DFT results

| Crystal | Symmetry | Functional | Result |
|---|---|---|---|
| MnFe3S4 | P-42m, tetragonal | HSE06 | heat of formation -0.80 eV/atom |
| NbW3Se7Te | P3m1, trigonal | HSE06+D3(BJ) | mean atomic volume 19.8 Å^3/atom |